Simulation summary

When a neutral Ru monovacancy (V_Ru) in RuPtO4 [I41md] (periodic cell with 24 atoms) is calculated with r2SCAN meta-GGA, the mean outward shift of the defect site's first shell of neighbours is 0.121 Å and the largest shift of a host atom is 0.254 Å.

When a 2D sheet of Bi2S2Te [R-3m] (2-layer-thick film) is calculated with PBEsol+D3(BJ), the computed band gap is 1.27 eV.

When BaSrHg4 [F-43m] is calculated with HSE06 hybrid DFT, the computed band gap is 0.00 eV.

When BaZnSeS [P2/m] is calculated with r2SCAN meta-GGA, the volume is 33.6 Å³ per atom.

When Ba2Sr2SeTe3 [Cmmm] is calculated with PBEsol+D3(BJ), the bulk modulus is 39 GPa.

When the (010) surface of WRh2Co [Ama2] (9.2 Å film) is calculated with optB88-vdW, the work function is 4.80 eV.

When neutral Ag on the Pd site (Ag_Pd) in Pd2AgZn [Fm-3m] (periodic cell with 32 atoms) is calculated with HSE06 hybrid DFT, the density of states within about 0.4 eV of the Fermi level is 0.204 states/eV per atom.

When the TaNO (001) surface [C2/m] (film 19.2 angstroms in thickness) is calculated with optB88-vdW, the electron affinity is 4.42 eV.

We ran r2SCAN meta-GGA on GdRu4Sn6 [I-42m] (remark: doubtful: it includes the strain energy of another functional's geometry) and found that its formation energy is -0.32 eV per atom.

When Ti2TaGe2 [P4/mbm] is calculated with vdW-DF, the density of states within about 0.4 eV of the Fermi level is 0.518 states/eV per atom.

We ran DFT (PBEsol) on a (100) film of BaCuSF (about 8 Å thick, with H for the outermost F) and found that its ionization potential is 3.67 eV.

We ran vdW-DF-cx on the AgCu6 (010) surface [Immm] (film 3.5 angstroms in thickness) (remark: doubtful: it includes the strain energy of another functional's geometry) and found that its surface energy is 2.07 J/m².

We ran r2SCAN meta-GGA on Cd substituting for Cu in CaScCuSe3 [Cmcm] (1 in 6) and found that its lattice constant a is 3.913 Å, its lattice constant b is 13.15 Å, its lattice constant c is 10.26 Å, its mean distance from the doped site to its 4 nearest neighbours is 2.561 Å and its change in volume per atom is 2.057 %.

When the CaPtGe (10-10) surface [P-62m] (film 12.1 angstroms in thickness) is calculated with rev-vdW-DF2 (remark: doubtful: it includes the strain energy of another functional's geometry), the surface energy is 1.14 J/m².

We ran HSE06 hybrid DFT on a neutral Ga monovacancy (V_Ga) (site 6 of 7) in Ga7PAs6 [Cm] (periodic cell with 42 atoms) (remark: doubtful: the cells may be in different spin or electronic states, so their differences needn't come from the stated change) and found that its computed widest gap near the Fermi level is 1.139 eV.

We ran MS-PBEl on neutral Pb on the Se site (Pb_Se) in Pb7S5Se2 [I4/mmm] (periodic cell with 28 atoms) and found that its computed gap between filled and empty levels is 0.000 eV.